A surface Al atom (bonded to 4 O; 1.9 Å below the adsorbate-free surface's top heavy atom) beside the adsorbed product of the step SiCl3* → SiCl2* + Cl* (earlier: Si2Cl6 dissociates at its bond to SiCl3; SiCl3 = trichlorosilyl) on clean α-Al2O3(0001) (adsorbate coverage of 0.73 per nm²) was studied in HSE06 ΔSCF on r2SCAN+rVV10 geometries (remark: its lab check passed, but had no case like this; the product may have lower forms), where its Al 2p3/2 relative binding energy (substrate line set to zero) equals 1.19 eV. A surface Al atom (bonded to 3 N and F; 1.8 Å below the adsorbate-free surface's top heavy atom) beside intact adsorbed AlMe2Cl on AlN (0001) face with adsorbed fluorine (F/top-layer Al atomic ratio = 0.75) (adsorbate coverage of 1.00 per nm²) was studied in PBEsol ΔSCF on r2SCAN+rVV10 geometries (remark: its lab check passed, but had no case like this; the slab has an unscreened polarization field; the slab's own field lowers the top's lines by roughly 0.55 eV against the substrate's; at best metastable, as a reacted form is lower; a bond of the surface opens), where its Al 2p3/2 relative binding energy (substrate line set to zero) equals 0.83 eV.